Calculated properties

LAK gives SnGe2SiSe4S4 (space group P2, no. 3) (remark: doubtful: it includes the strain energy of another functional's geometry) a mixing energy relative to SnGe2SiSe8 and SnGe2SiS8 in the P2 structure of 6.288 meV/atom.